chalcopyrite As2BeSn by r2SCAN+rVV10 -> κph,a (300 K, r2SCAN BTE) 26.34 W/m-K, lattice thermal conductivity along the b axis at room temperature (BTE, r2SCAN) 26.34 W/m-K, c-axis lattice thermal conductivity at room temperature from the Boltzmann transport equation with r2SCAN 22.78 W/m-K, thermal-conductivity-weighted median phonon mean free path at room temperature from r2SCAN BTE calculations 238.6 nm, lattice contribution to the thermal conductivity at room temperature (directional average, single isotope per element, r2SCAN + BTE) 26.86 W/m-K, τ_4ph⁻¹/τ_tot⁻¹ for heat-carrying modes (r2SCAN-BTE, T = 300 K) 7.6 %